Relaxed structures from a DFT study of Cl on C's site at the C core of the basal 90° Shockley partial in SiC (P63mc)

They can include metastable forms and reference structures, such as a clean host or a free molecule. Learned potentials proposed many of the starting structures, and made any amorphous part.

The defect in the dipole's cell (C447ClSi448, charge -1), relaxed in r2SCAN:
896
Lattice="19.5527 -20.1928 -1.5565 17.7566 20.1928 1.5522 0 0 12.3107" pbc="T T T"
Si 8.841 -2.327 -0.06
C 17.568 -17.964 -0.024
Si 19.36 -17.339 -0.022
C 19.451 -15.447 -0.018
Si 15.938 -14.791 -0.015
Si 21.242 -14.823 -0.019
C 15.97 -12.901 -0.014
C 21.283 -12.922 -0.017
Si 14.207 -12.268 -0.013
Si 19.513 -12.287 -0.015
Si 24.86 -12.322 -0.022
C 14.205 -10.396 -0.012
C 19.521 -10.396 -0.013
C 24.868 -10.407 -0.016
Si 12.429 -9.78 -0.01
Si 17.743 -9.762 -0.012
Si 23.087 -9.762 -0.014
Si 28.434 -9.77 -0.015
C 12.411 -7.908 -0.01
C 17.721 -7.87 -0.011
C 23.077 -7.85 -0.012
C 28.44 -7.838 -0.01
Si 8.889 -7.348 -0.02
Si 14.168 -7.266 -0.01
Si 19.491 -7.24 -0.011
Si 24.859 -7.205 -0.01
Si 30.231 -7.211 -0.018
C 8.889 -5.504 -0.031
C 14.126 -5.389 -0.008
C 19.439 -5.351 -0.01
C 24.83 -5.291 -0.006
C 30.255 -5.293 -0.023
Si 5.391 -4.859 0.008
Si 10.629 -4.819 -0.019
Si 15.871 -4.737 -0.008
Si 21.203 -4.708 -0.012
Si 32.073 -4.692 -0.015
Si 26.618 -4.623 0.029
C 5.47 -2.96 0.012
C 10.59 -2.96 -0.021
C 15.773 -2.848 -0.003
C 21.093 -2.813 -0.014
C 32.152 -2.786 -0.022
Si 3.774 -2.245 0.013
Si 13.98 -2.232 -0.001
Si 19.272 -2.197 -0.009
Si 24.644 -2.119 0.009
Si 30.366 -2.109 -0.033
C 13.791 -0.349 0.019
C 19.073 -0.312 -0.007
C 35.993 -0.305 -0.015
Si 11.974 0.258 0.023
C 26.564 -2.688 0.088
C 4.07 -0.352 0.074
Si 5.948 0.266 0.36
Si 27.171 0.538 0.367
Si 9.291 0.188 1.354
Si 25.083 0.534 1.399
C 20.215 -17.979 1.516
Si 22.026 -17.358 1.52
C 22.117 -15.463 1.518
C 16.805 -15.43 1.522
Si 23.922 -14.854 1.516
Si 18.583 -14.806 1.521
C 13.328 -12.879 1.527
C 18.623 -12.911 1.523
C 23.956 -12.943 1.518
Si 16.857 -12.277 1.524
Si 22.181 -12.298 1.522
C 11.551 -10.407 1.529
C 16.86 -10.394 1.525
C 22.192 -10.398 1.525
C 27.54 -10.418 1.523
Si 9.775 -9.802 1.53
Si 15.084 -9.767 1.527
Si 20.41 -9.763 1.526
Si 25.762 -9.763 1.524
C 9.765 -7.941 1.525
C 15.062 -7.885 1.526
C 20.393 -7.864 1.527
C 25.762 -7.839 1.528
Si 11.524 -7.3 1.527
Si 16.823 -7.25 1.528
Si 22.169 -7.229 1.527
Si 27.548 -7.195 1.533
C 6.242 -5.483 1.536
C 11.495 -5.434 1.528
C 16.772 -5.366 1.53
C 22.121 -5.334 1.528
C 27.555 -5.274 1.544
Si 8.017 -4.899 1.5
Si 13.231 -4.763 1.529
Si 18.527 -4.724 1.529
Si 23.893 -4.68 1.531
Si 29.38 -4.66 1.53
C 8.031 -3.078 1.462
C 2.868 -2.879 1.537
C 13.147 -2.876 1.535
C 18.417 -2.831 1.53
C 23.78 -2.785 1.532
C 29.449 -2.762 1.529
Si 11.361 -2.272 1.523
Si 16.61 -2.211 1.536
Si 21.944 -2.177 1.529
Si 33.103 -2.175 1.52
C 1.32 -0.321 1.534
C 21.705 -0.294 1.526
C 33.341 -0.281 1.491
Si 19.907 0.328 1.534
Si 35.138 0.337 1.51
Si 29.919 0.395 1.52
C 8.983 2.098 1.5
C 3.35 2.19 1.538
C 19.738 2.221 1.537
C 24.916 2.386 1.548
Si 5.19 2.79 1.547
Si 10.768 2.753 1.535
Si 16.169 2.823 1.543
Si 21.478 2.865 1.536
Si 31.854 2.896 1.539
C 5.258 4.686 1.53
C 10.702 4.662 1.537
C 16.083 4.716 1.541
C 21.406 4.749 1.543
C 31.921 4.782 1.54
Si 7.076 5.284 1.511
Si 12.482 5.316 1.538
Si 17.849 5.356 1.541
Si 23.154 5.404 1.55
Si 28.429 5.461 1.546
C 7.084 7.214 1.528
C 12.452 7.229 1.539
C 17.806 7.251 1.542
C 23.124 7.282 1.547
C 28.429 7.325 1.543
Si 10.66 7.848 1.539
Si 16.02 7.87 1.542
Si 21.346 7.885 1.543
Si 26.655 7.919 1.549
C 10.66 9.769 1.542
C 16.009 9.766 1.543
C 21.329 9.762 1.542
C 26.646 9.779 1.543
Si 14.23 10.402 1.544
Si 19.557 10.392 1.543
Si 24.87 10.384 1.542
C 14.248 12.308 1.545
C 19.565 12.282 1.543
C 24.866 12.252 1.54
Si 16.036 12.927 1.545
Si 21.339 12.886 1.544
C 16.087 14.822 1.545
C 21.372 14.768 1.545
Si 17.881 15.446 1.546
C 17.989 17.342 1.548
Si 16.241 17.993 1.545
Si 6.356 -2.392 1.581
Si 27.658 -2.096 1.604
C 11.123 -0.392 1.572
C 16.406 -0.326 1.55
Si 3.127 0.298 1.558
Si 14.576 0.291 1.57
C 14.405 2.186 1.551
C 30.081 2.289 1.555
Si 26.666 2.992 1.599
C 26.67 4.848 1.572
C 28.151 -0.241 1.735
C 6.708 -0.562 1.88
C 8.228 -0.546 2.647
Si 8.781 -2.366 2.979
Si 24.686 -2.123 3.041
C 30.81 -0.25 3.01
C 24.42 -0.239 2.996
Si 22.565 0.358 3.043
Si 32.551 0.361 3.045
Si 7.948 2.71 3.013
C 7.956 4.635 3.046
C 17.565 -17.965 3.057
Si 19.358 -17.341 3.058
C 19.451 -15.448 3.06
Si 15.95 -14.779 3.063
Si 21.242 -14.823 3.06
C 15.977 -12.894 3.064
C 21.283 -12.921 3.062
Si 14.209 -12.27 3.067
Si 19.512 -12.288 3.063
Si 24.859 -12.321 3.059
C 14.206 -10.398 3.066
C 19.521 -10.396 3.065
C 24.868 -10.406 3.063
Si 12.431 -9.783 3.065
Si 17.742 -9.763 3.065
Si 23.086 -9.762 3.064
Si 28.433 -9.77 3.066
C 12.414 -7.913 3.061
C 17.72 -7.872 3.066
C 23.077 -7.85 3.066
C 28.44 -7.838 3.073
Si 8.883 -7.341 3.064
Si 14.17 -7.27 3.063
Si 19.489 -7.241 3.066
Si 24.859 -7.206 3.067
Si 30.231 -7.212 3.074
C 8.874 -5.49 3.053
C 14.128 -5.395 3.063
C 19.437 -5.353 3.067
C 24.833 -5.295 3.067
C 30.257 -5.293 3.081
Si 5.391 -4.834 3.083
Si 10.609 -4.816 3.06
Si 15.87 -4.738 3.067
Si 21.201 -4.71 3.067
Si 32.08 -4.7 3.071
Si 26.621 -4.626 3.073
C 5.453 -2.962 3.096
C 10.558 -2.927 3.068
C 15.767 -2.847 3.071
C 21.087 -2.818 3.066
C 32.172 -2.804 3.073
C 26.573 -2.693 3.076
Si 3.752 -2.256 3.085
Si 13.967 -2.237 3.078
Si 19.269 -2.199 3.068
Si 30.404 -2.114 3.066
C 3.915 -0.356 3.1
C 13.705 -0.357 3.125
C 19.063 -0.314 3.064
C 35.965 -0.303 3.056
Si 0.459 0.322 3.067
Si 17.263 0.313 3.074
C 6.052 2.126 3.075
C 11.677 2.126 3.098
C 17.089 2.207 3.076
C 22.364 2.245 3.077
C 32.705 2.256 3.071
C 27.528 2.378 3.145
Si 13.466 2.782 3.09
Si 18.838 2.844 3.074
Si 24.078 2.929 3.098
Si 34.479 2.873 3.069
Si 29.277 3.001 3.09
C 13.388 4.684 3.08
C 18.753 4.731 3.078
C 24.038 4.801 3.099
C 29.302 4.853 3.081
Si 9.766 5.27 3.071
Si 15.166 5.335 3.08
Si 20.51 5.373 3.08
Si 25.788 5.446 3.106
Si 31.071 5.44 3.079
C 9.762 7.203 3.077
C 15.129 7.24 3.08
C 20.47 7.262 3.082
C 25.775 7.312 3.092
Si 7.982 7.849 3.073
Si 13.337 7.858 3.081
Si 18.689 7.877 3.08
Si 23.998 7.903 3.086
Si 29.313 7.924 3.083
C 13.334 9.766 3.082
C 18.673 9.763 3.081
C 23.985 9.769 3.082
Si 11.553 10.414 3.082
Si 16.899 10.397 3.082
Si 22.21 10.384 3.082
C 11.565 12.339 3.084
C 16.914 12.295 3.083
C 22.21 12.26 3.082
Si 13.362 12.948 3.082
Si 18.693 12.913 3.083
Si 23.986 12.851 3.084
C 13.403 14.849 3.082
C 18.74 14.803 3.084
Si 20.524 15.419 3.088
Si 15.211 15.464 3.082
C 15.311 17.363 3.08
Si 18.891 17.975 3.087
Si 5.705 0.236 3.199
Si 11.809 0.224 3.17
Si 27.874 0.565 3.44
Si 8.279 0.195 4.415
Si 29.965 0.541 4.469
C 8.783 2.065 4.548
C 20.215 -17.981 4.598
Si 22.025 -17.36 4.597
C 22.117 -15.465 4.6
C 16.804 -15.434 4.601
Si 23.921 -14.85 4.597
Si 18.584 -14.81 4.602
C 13.325 -12.886 4.605
C 18.624 -12.913 4.603
C 23.955 -12.941 4.599
Si 16.858 -12.278 4.604
Si 22.181 -12.299 4.601
C 11.552 -10.406 4.605
C 16.86 -10.395 4.605
C 22.192 -10.398 4.603
C 27.539 -10.42 4.603
Si 9.775 -9.803 4.606
Si 15.084 -9.767 4.604
Si 20.411 -9.762 4.604
Si 25.762 -9.764 4.604
C 9.765 -7.942 4.601
C 15.062 -7.885 4.603
C 20.394 -7.862 4.605
C 25.76 -7.838 4.607
Si 11.527 -7.311 4.596
Si 16.823 -7.251 4.604
Si 22.171 -7.227 4.605
Si 27.543 -7.186 4.612
C 6.247 -5.474 4.608
C 11.502 -5.45 4.591
C 16.773 -5.368 4.605
C 22.128 -5.329 4.605
C 27.532 -5.25 4.623
Si 8.011 -4.865 4.588
Si 13.242 -4.784 4.605
Si 18.527 -4.725 4.605
Si 23.905 -4.674 4.604
Si 29.335 -4.61 4.607
C 8.03 -3.01 4.56
C 2.849 -2.878 4.613
C 13.173 -2.906 4.611
C 18.418 -2.833 4.605
C 23.815 -2.77 4.595
C 29.332 -2.634 4.602
Si 11.395 -2.351 4.638
Si 6.341 -2.305 4.633
Si 16.616 -2.213 4.607
Si 21.956 -2.175 4.597
Si 33.114 -2.176 4.603
C 1.277 -0.319 4.606
C 16.429 -0.327 4.607
C 21.708 -0.295 4.572
C 33.343 -0.283 4.6
Si 3.072 0.302 4.621
Si 14.614 0.29 4.618
Si 19.909 0.327 4.591
Si 35.138 0.337 4.606
Si 25.124 0.385 4.597
C 3.334 2.193 4.612
C 14.419 2.185 4.614
C 19.736 2.22 4.61
C 24.963 2.283 4.63
C 30.14 2.391 4.618
Si 10.687 2.671 4.613
Si 5.177 2.795 4.62
Si 16.177 2.826 4.614
Si 21.473 2.865 4.613
Si 31.889 2.938 4.613
C 10.659 4.613 4.614
C 5.248 4.694 4.611
C 16.085 4.717 4.616
C 21.404 4.751 4.618
C 26.667 4.834 4.648
C 31.941 4.811 4.616
Si 7.067 5.28 4.604
Si 12.458 5.29 4.616
Si 17.851 5.356 4.617
Si 23.148 5.416 4.626
Si 28.429 5.45 4.63
C 7.083 7.213 4.612
C 12.44 7.213 4.617
C 17.807 7.252 4.619
C 23.12 7.29 4.624
C 28.43 7.317 4.623
Si 10.655 7.846 4.617
Si 16.019 7.869 4.618
Si 21.344 7.888 4.622
Si 26.656 7.917 4.628
C 10.659 9.767 4.619
C 16.009 9.765 4.619
C 21.328 9.763 4.621
C 26.647 9.775 4.622
Si 14.23 10.402 4.62
Si 19.557 10.393 4.621
Si 24.871 10.381 4.622
C 24.866 12.247 4.62
C 14.247 12.31 4.621
C 19.564 12.281 4.621
Si 16.034 12.927 4.621
Si 21.339 12.889 4.622
C 16.083 14.822 4.621
C 21.371 14.767 4.624
Si 17.876 15.446 4.622
C 17.978 17.343 4.62
Si 16.231 17.993 4.619
Si 27.38 -2.068 4.671
C 6.502 -0.411 4.703
Si 26.672 2.974 4.673
C 11.003 -0.525 4.83
C 26.897 -0.235 4.797
C 9.442 -0.564 5.612
Si 8.96 -2.372 6.034
C 17.571 -17.966 6.137
Si 19.364 -17.344 6.14
C 19.454 -15.45 6.141
Si 15.939 -14.792 6.14
Si 21.245 -14.827 6.142
C 15.971 -12.903 6.141
C 21.285 -12.924 6.142
Si 14.208 -12.27 6.142
Si 19.514 -12.288 6.141
Si 24.861 -12.326 6.14
C 14.207 -10.398 6.143
C 19.522 -10.397 6.142
C 24.869 -10.41 6.142
Si 12.431 -9.784 6.143
Si 17.743 -9.762 6.143
Si 23.087 -9.763 6.142
Si 28.434 -9.771 6.141
C 12.414 -7.914 6.139
C 17.721 -7.871 6.143
C 23.077 -7.851 6.144
C 28.44 -7.838 6.146
Si 8.882 -7.34 6.137
Si 14.171 -7.274 6.144
Si 19.49 -7.241 6.144
Si 24.859 -7.205 6.146
Si 30.231 -7.211 6.137
C 8.882 -5.49 6.123
C 14.132 -5.4 6.145
C 19.439 -5.352 6.144
C 24.83 -5.292 6.15
C 30.255 -5.293 6.132
Si 5.393 -4.812 6.136
Si 15.875 -4.742 6.145
Si 21.204 -4.709 6.143
Si 32.074 -4.692 6.141
C 5.45 -2.944 6.138
C 15.783 -2.853 6.147
C 21.094 -2.814 6.139
C 32.153 -2.786 6.135
Si 3.75 -2.235 6.146
Si 13.995 -2.243 6.149
Si 19.275 -2.198 6.142
Si 30.367 -2.11 6.123
C 3.881 -0.34 6.138
C 19.082 -0.313 6.139
C 24.24 -0.265 6.1
C 35.977 -0.305 6.14
C 30.633 -0.217 6.076
Si 0.456 0.32 6.149
Si 17.273 0.313 6.145
Si 22.498 0.348 6.124
Si 32.486 0.371 6.12
C 11.712 2.126 6.134
C 22.354 2.244 6.148
Si 7.943 2.679 6.132
Si 13.482 2.795 6.144
C 7.958 4.62 6.145
Si 10.643 -4.874 6.151
Si 26.618 -4.624 6.184
C 10.649 -3.049 6.164
C 26.564 -2.688 6.243
Si 24.645 -2.12 6.164
C 13.82 -0.358 6.151
Si 12.009 0.231 6.194
Si 5.723 0.251 6.187
C 6.047 2.149 6.159
C 17.091 2.206 6.15
C 32.694 2.257 6.151
C 27.517 2.354 6.224
Si 18.841 2.842 6.151
Si 24.071 2.933 6.152
Si 29.269 2.949 6.173
Si 34.477 2.868 6.152
C 13.396 4.691 6.152
C 18.755 4.73 6.155
C 24.035 4.802 6.157
C 29.296 4.821 6.167
Si 9.762 5.266 6.152
Si 15.171 5.339 6.153
Si 20.511 5.372 6.158
Si 25.787 5.444 6.18
Si 31.065 5.429 6.157
C 9.762 7.201 6.154
C 15.131 7.242 6.156
C 20.47 7.261 6.16
C 25.774 7.31 6.168
Si 7.981 7.847 6.154
Si 13.338 7.856 6.154
Si 18.689 7.877 6.158
Si 23.998 7.902 6.164
Si 29.313 7.926 6.159
C 13.335 9.764 6.157
C 18.673 9.764 6.159
C 23.985 9.767 6.161
Si 11.555 10.409 6.158
Si 16.898 10.398 6.158
Si 22.212 10.387 6.16
C 11.571 12.328 6.162
C 16.912 12.296 6.16
C 22.213 12.264 6.159
Si 13.364 12.945 6.162
Si 18.692 12.914 6.16
Si 23.989 12.86 6.159
C 13.408 14.845 6.164
C 18.736 14.803 6.161
Si 20.52 15.423 6.162
Si 15.213 15.463 6.162
C 15.318 17.362 6.162
Si 18.878 17.977 6.162
Si 27.171 0.537 6.523
Si 9.411 0.145 7.537
Si 8.029 -4.832 7.646
C 8.067 -2.969 7.593
Si 6.358 -2.281 7.641
C 6.438 -0.485 7.62
Si 25.083 0.534 7.555
C 8.987 2.056 7.606
C 20.223 -17.983 7.684
C 22.121 -15.472 7.683
C 16.805 -15.431 7.678
Si 23.927 -14.866 7.684
Si 18.583 -14.807 7.678
C 23.957 -12.951 7.682
C 13.328 -12.879 7.682
C 18.623 -12.912 7.679
Si 16.857 -12.277 7.679
Si 22.183 -12.302 7.681
C 11.552 -10.406 7.684
C 16.86 -10.395 7.681
C 22.193 -10.4 7.681
C 27.542 -10.419 7.68
Si 9.775 -9.803 7.683
Si 15.084 -9.769 7.683
Si 20.411 -9.764 7.681
Si 25.764 -9.765 7.681
C 9.767 -7.942 7.675
C 15.062 -7.886 7.684
C 20.393 -7.864 7.683
C 25.762 -7.84 7.684
Si 11.533 -7.319 7.685
Si 16.824 -7.252 7.683
Si 22.169 -7.23 7.683
Si 27.548 -7.195 7.689
C 6.258 -5.458 7.668
C 11.517 -5.469 7.688
C 16.775 -5.369 7.684
C 22.121 -5.335 7.684
C 27.555 -5.273 7.7
Si 13.245 -4.776 7.685
Si 18.53 -4.725 7.683
Si 23.893 -4.681 7.686
Si 29.38 -4.66 7.685
C 2.859 -2.873 7.688
C 13.187 -2.892 7.691
C 18.425 -2.834 7.682
C 23.78 -2.785 7.687
C 29.449 -2.762 7.685
Si 11.414 -2.297 7.696
Si 16.624 -2.214 7.686
Si 21.944 -2.178 7.684
Si 33.105 -2.175 7.679
C 11.259 -0.409 7.711
C 1.284 -0.321 7.693
C 16.444 -0.328 7.685
C 21.704 -0.295 7.681
C 33.345 -0.282 7.652
Si 3.073 0.296 7.677
Si 14.639 0.292 7.692
Si 19.906 0.327 7.688
Si 35.144 0.336 7.675
Si 29.92 0.394 7.676
C 3.338 2.19 7.696
C 14.42 2.188 7.685
C 19.738 2.22 7.691
C 30.081 2.289 7.71
C 24.916 2.385 7.704
Si 10.776 2.739 7.672
Si 5.179 2.81 7.679
Si 16.178 2.827 7.688
Si 21.478 2.864 7.691
Si 31.855 2.896 7.695
C 5.25 4.698 7.695
C 10.7 4.653 7.686
C 16.087 4.719 7.692
C 21.406 4.749 7.698
C 26.669 4.847 7.727
C 31.921 4.782 7.695
Si 7.076 5.272 7.689
Si 12.481 5.313 7.692
Si 17.852 5.357 7.693
Si 23.154 5.403 7.705
Si 28.429 5.461 7.702
C 7.085 7.208 7.693
C 12.451 7.227 7.695
C 17.807 7.253 7.696
C 23.124 7.282 7.703
C 28.43 7.325 7.698
Si 10.658 7.845 7.694
Si 16.021 7.872 7.695
Si 21.347 7.886 7.699
Si 26.654 7.917 7.705
C 10.66 9.767 7.697
C 16.009 9.766 7.697
C 21.33 9.763 7.699
C 26.646 9.776 7.699
Si 14.23 10.402 7.696
Si 19.558 10.394 7.698
Si 24.871 10.383 7.698
C 24.867 12.247 7.695
C 14.247 12.308 7.699
C 19.566 12.283 7.699
Si 16.034 12.927 7.699
Si 21.342 12.895 7.697
C 16.083 14.821 7.701
C 21.374 14.773 7.698
Si 17.876 15.446 7.7
C 17.979 17.342 7.703
Si 16.234 17.992 7.701
Si 27.658 -2.096 7.76
Si 26.665 2.992 7.754
C 28.152 -0.241 7.891
Si 5.641 0.318 8.927
C 8.805 -0.547 9.09
C 17.566 -17.964 9.215
Si 19.36 -17.341 9.218
C 19.45 -15.448 9.217
Si 15.948 -14.778 9.218
Si 21.242 -14.826 9.217
C 15.977 -12.894 9.22
C 21.282 -12.924 9.218
Si 14.209 -12.27 9.222
Si 19.512 -12.288 9.219
Si 24.864 -12.327 9.215
C 14.207 -10.399 9.223
C 19.521 -10.396 9.22
C 24.871 -10.41 9.219
Si 12.433 -9.785 9.224
Si 17.742 -9.763 9.221
Si 23.088 -9.764 9.22
Si 28.435 -9.769 9.22
C 12.417 -7.917 9.224
C 17.72 -7.872 9.223
C 23.078 -7.851 9.221
C 28.441 -7.837 9.228
Si 8.887 -7.334 9.207
Si 14.171 -7.27 9.223
Si 19.49 -7.242 9.222
Si 24.859 -7.206 9.222
Si 30.232 -7.211 9.229
C 8.888 -5.482 9.189
C 14.133 -5.394 9.225
C 19.437 -5.353 9.224
C 24.832 -5.295 9.222
C 30.257 -5.293 9.237
Si 5.389 -4.847 9.192
Si 10.64 -4.828 9.215
Si 15.877 -4.74 9.225
Si 21.201 -4.711 9.223
Si 32.08 -4.7 9.227
Si 26.621 -4.626 9.229
C 5.46 -2.965 9.188
C 10.614 -2.979 9.219
C 15.789 -2.851 9.227
C 21.087 -2.818 9.222
C 32.173 -2.805 9.23
C 26.572 -2.692 9.231
Si 8.872 -2.314 9.15
Si 3.758 -2.245 9.217
Si 14.001 -2.234 9.23
Si 19.27 -2.2 9.225
Si 24.685 -2.123 9.196
Si 30.405 -2.114 9.222
C 3.911 -0.344 9.232
C 13.834 -0.349 9.234
C 19.064 -0.316 9.222
C 30.811 -0.25 9.167
C 35.98 -0.303 9.228
C 24.418 -0.24 9.152
Si 0.481 0.319 9.245
Si 12.02 0.251 9.241
Si 17.265 0.312 9.23
Si 22.562 0.358 9.2
Si 32.552 0.361 9.203
C 6.081 2.118 9.211
C 11.736 2.153 9.217
C 17.087 2.207 9.23
C 22.363 2.245 9.233
C 32.705 2.256 9.228
Si 8.033 2.605 9.181
Si 2.484 2.824 9.242
Si 13.498 2.804 9.227
Si 18.837 2.843 9.229
Si 34.48 2.872 9.226
Si 29.276 3.001 9.245
C 7.98 4.584 9.21
C 13.409 4.701 9.23
C 18.754 4.732 9.232
C 29.302 4.853 9.236
Si 9.777 5.265 9.225
Si 15.179 5.345 9.232
Si 20.51 5.373 9.235
Si 31.071 5.44 9.234
C 9.765 7.201 9.231
C 15.136 7.247 9.234
C 20.47 7.262 9.237
C 25.774 7.312 9.248
Si 7.985 7.847 9.231
Si 13.343 7.864 9.233
Si 18.689 7.878 9.235
Si 23.998 7.904 9.242
Si 29.313 7.924 9.238
C 13.336 9.77 9.235
C 18.673 9.765 9.236
C 23.985 9.77 9.238
Si 11.554 10.414 9.235
Si 16.899 10.399 9.236
Si 22.213 10.39 9.236
C 11.566 12.34 9.239
C 16.914 12.297 9.237
C 22.216 12.27 9.236
Si 13.362 12.948 9.237
Si 18.693 12.916 9.237
Si 23.994 12.869 9.229
C 13.403 14.849 9.238
C 18.739 14.805 9.239
Si 20.522 15.425 9.233
Si 15.212 15.465 9.24
C 15.313 17.364 9.24
Si 18.883 17.976 9.242
C 27.527 2.378 9.3
Si 24.076 2.929 9.254
C 24.037 4.8 9.255
Si 25.787 5.446 9.262
Si 27.873 0.565 9.594
Si 9.399 0.143 10.637
Si 29.963 0.542 10.624
Si 23.928 -14.864 10.748
C 9.766 -7.94 10.75
Si 8.048 -4.894 10.735
C 8.068 -3.048 10.705
Si 6.335 -2.668 10.742
Cl 6.573 -0.457 10.713
C 21.704 -0.295 10.731
C 9.008 2.07 10.721
C 20.223 -17.979 10.753
Si 22.034 -17.362 10.757
C 22.12 -15.468 10.753
C 16.801 -15.432 10.756
Si 18.581 -14.807 10.756
C 23.957 -12.95 10.751
C 13.324 -12.885 10.761
C 18.622 -12.911 10.758
Si 16.857 -12.276 10.759
Si 22.182 -12.301 10.755
C 11.552 -10.405 10.762
C 16.86 -10.394 10.761
C 22.194 -10.4 10.758
C 27.541 -10.419 10.755
Si 9.776 -9.801 10.759
Si 15.084 -9.766 10.761
Si 20.411 -9.763 10.759
Si 25.764 -9.763 10.757
C 15.062 -7.883 10.763
C 20.395 -7.862 10.76
C 25.761 -7.837 10.761
Si 11.528 -7.305 10.759
Si 16.823 -7.25 10.762
Si 22.171 -7.227 10.76
Si 27.543 -7.186 10.767
C 6.25 -5.457 10.755
C 11.506 -5.446 10.759
C 16.773 -5.367 10.765
C 22.128 -5.329 10.761
C 27.532 -5.249 10.779
Si 13.239 -4.765 10.761
Si 18.527 -4.725 10.763
Si 23.904 -4.673 10.759
Si 29.334 -4.61 10.762
C 2.881 -2.865 10.772
C 13.172 -2.881 10.765
C 18.42 -2.833 10.765
C 23.814 -2.77 10.751
C 29.331 -2.634 10.757
Si 11.394 -2.272 10.755
Si 16.619 -2.212 10.769
Si 21.955 -2.175 10.754
Si 33.116 -2.175 10.76
Si 27.379 -2.068 10.826
C 11.247 -0.387 10.775
C 1.349 -0.32 10.792
C 16.434 -0.327 10.776
C 33.346 -0.283 10.758
Si 3.176 0.297 10.811
Si 14.626 0.294 10.784
Si 19.903 0.327 10.752
Si 35.142 0.338 10.767
Si 25.123 0.385 10.752
C 3.369 2.18 10.786
C 14.421 2.191 10.774
C 19.732 2.22 10.767
C 24.963 2.283 10.785
C 30.139 2.392 10.773
Si 5.214 2.745 10.778
Si 10.786 2.75 10.755
Si 16.179 2.828 10.771
Si 21.471 2.864 10.769
Si 31.888 2.94 10.768
Si 26.672 2.974 10.828
C 5.27 4.657 10.776
C 10.71 4.662 10.765
C 16.089 4.72 10.772
C 21.403 4.75 10.774
C 26.667 4.834 10.803
C 31.94 4.811 10.771
Si 7.089 5.255 10.753
Si 12.488 5.319 10.769
Si 17.853 5.358 10.773
Si 23.147 5.416 10.781
Si 28.429 5.451 10.785
C 7.088 7.199 10.765
C 12.454 7.232 10.772
C 17.809 7.253 10.774
C 23.12 7.29 10.78
C 28.429 7.319 10.779
Si 10.661 7.848 10.769
Si 16.023 7.873 10.774
Si 21.344 7.89 10.776
Si 26.655 7.918 10.783
C 10.661 9.769 10.774
C 16.01 9.768 10.775
C 21.329 9.767 10.775
C 26.646 9.777 10.776
Si 14.231 10.405 10.775
Si 19.557 10.394 10.775
Si 24.871 10.387 10.775
C 14.248 12.312 10.776
C 19.565 12.283 10.776
C 24.868 12.257 10.771
Si 16.036 12.929 10.776
Si 21.34 12.89 10.774
C 16.086 14.823 10.778
C 21.371 14.77 10.773
Si 17.88 15.449 10.779
C 17.987 17.346 10.785
Si 16.237 17.993 10.782
C 26.897 -0.235 10.951
C 8.711 -0.536 12.157
C 30.63 -0.217 12.23
C 24.24 -0.264 12.255
Si 0.482 0.322 12.31
Si 17.258 0.313 12.317
Si 22.497 0.349 12.28
Si 32.482 0.372 12.273
C 6.145 2.101 12.336
C 11.726 2.158 12.313
C 17.085 2.207 12.314
C 22.354 2.245 12.303
C 32.691 2.258 12.305
Si 8.052 2.659 12.269
Si 13.492 2.803 12.313
Si 18.837 2.841 12.31
Si 24.071 2.934 12.307
Si 29.268 2.949 12.328
Si 34.473 2.871 12.306
C 7.987 4.609 12.29
C 13.406 4.701 12.311
C 18.753 4.73 12.312
C 24.035 4.803 12.313
C 29.295 4.822 12.322
Si 9.784 5.277 12.302
Si 15.177 5.343 12.311
Si 20.51 5.372 12.314
Si 25.787 5.444 12.335
Si 31.064 5.429 12.312
C 9.768 7.207 12.309
C 15.135 7.246 12.312
C 20.47 7.261 12.315
C 25.774 7.311 12.324
Si 7.985 7.848 12.303
Si 13.344 7.864 12.312
Si 18.689 7.877 12.314
Si 23.998 7.904 12.319
Si 29.313 7.926 12.316
C 13.338 9.769 12.314
C 18.673 9.764 12.314
C 23.985 9.77 12.314
Si 11.556 10.41 12.314
Si 16.899 10.399 12.315
Si 22.212 10.388 12.314
C 11.572 12.329 12.317
C 16.914 12.298 12.315
C 22.214 12.267 12.314
Si 13.365 12.945 12.318
Si 18.695 12.916 12.315
Si 23.99 12.862 12.311
C 13.41 14.845 12.32
C 18.745 14.807 12.317
Si 20.53 15.425 12.316
Si 15.215 15.464 12.318
C 15.32 17.362 12.32
Si 18.899 17.978 12.326
C 27.517 2.354 12.379
